{"compound": "Rb2CdF4 (rubidium cadmium fluoride)", "space_group": "I4/mmm", "system": "-0.8% biaxial strain in the (001) plane", "method": "DFT-r2SCAN", "total energy per atom referenced to zero strain [meV atom⁻¹]": 0.693, "mean in-plane stress σ_∥ (positive = tensile) [GPa]": -0.730}
{"compound": "In2AlGaS4", "space_group": "Cm", "system": "+0.5% biaxial strain in the (010) plane", "method": "DFT-HSE06", "calculated band-gap energy [eV]": 1.62}